Simulation summary

Within DFT (PBE), ZnCuYSi2 [I-4m2, tetragonal] is found to have an E_form of -0.47 eV atom⁻¹. LiSbSe2 [P-3m1, trigonal] was studied in HSEsol, where its E_form equals -0.66 eV atom⁻¹. Within vdW-DF-cx, SmO(OH) [P63mc] is found to have an E_form of -2.52 eV atom⁻¹. Within r2SCAN meta-GGA, Nb3NaO8 [C2/c, monoclinic] is found to have an E_form of -2.85 eV atom⁻¹.